Simulation summary

GaAlSb2 [R3m] (+3.38% shear strain between [1-100] and [11-20]) was studied in PBE0@PBE, where its theoretical smallest direct gap equals 1.361 eV.
HfTiPb$_{2}$O$_{6}$ [No. 123] (P = 2 GPa) was studied in r2SCAN meta-GGA, where its theoretical smallest direct gap equals 2.015 eV.
In experiments on unstrained BaTiO3 (tetragonal, P4mm), the smallest direct gap is 3.13 eV (single crystal, 298 K, from k^2 extrapolation, optical absorption edge). BaTiO3 [Amm2] (+2.4% biaxial strain in the (100) plane) was studied in GW (G0W0@PBEsol), where its theoretical smallest direct gap equals 5.066 eV.
Within PBE0@PBE, SnSi2C3 [I-4m2] is found to have a theoretical smallest direct gap of 3.289 eV.